Crystal, System, Method, Remark, Result
a shorted capacitor of polar (Pca21) ZrO2 (111) between Ru(0001) electrodes, "6 cation planes thick, hcp Ru strained to fit the film, abrupt single-domain model, polarization counted from cubic fluorite, with 1/2 O removed and 1/2 N added for each outermost cation at its top interface, polarized toward the top interface, at the interface that the polarization points toward", r²SCAN+rVV10, not checked against measurements, number of contacts per unit area between film N and electrode Ru atoms 13.1 per nm²; shortest N(film)–Ru(electrode) distance 2.03 Å; average N(film)–Ru(electrode) bond length 2.07 Å; number of contacts per unit area between film O and electrode Ru atoms 2.2 per nm²; shortest O(film)–Ru(electrode) distance 2.14 Å; average O(film)–Ru(electrode) bond length 2.14 Å
a shorted capacitor of wurtzite Al0.67Sc0.33N (0001) between Ru(0001) electrodes, "8 cation planes thick, ordered alloy with zigzag chains of the rarer cation, hcp Ru strained to fit the film, abrupt single-domain model, with 1/3 N added for each outermost cation at its top interface, polarized away from the top interface, at the interface that the polarization points away from", r²SCAN+rVV10, not checked against measurements, number of contacts per unit area between film N and electrode Ru atoms 21.7 per nm²; shortest N(film)–Ru(electrode) distance 1.87 Å; average N(film)–Ru(electrode) bond length 2.14 Å; number of contacts per unit area between film Sc and electrode Ru atoms 14.5 per nm²; shortest Sc(film)–Ru(electrode) distance 2.88 Å; average Sc(film)–Ru(electrode) bond length 3.36 Å